Simulation summary

Ta4CuGa (space group I422), neutral Cu vacancy, 24-atom cell, from the pure elements
functional: MACE-MPA-0 (machine-learned potential)
energy of formation: 1.62 eV